Formula  Symmetry  System  Method  Remark  E_em^vert (h⁺ capture, initial q = +1) [eV]  Vertical optical ionization energy, hole to the valence band, initial charge state +2 [eV]
monoclinic HfO2  P21/c, #14  substitutional Ir on the Hf site, total magnetic moment 3 μB for q = +2 and 2 μB for q = +1, metastable configuration at q = +1  HISS  the spin is unsure; the host also self-traps holes; such values missed their lab check  0.25  2.06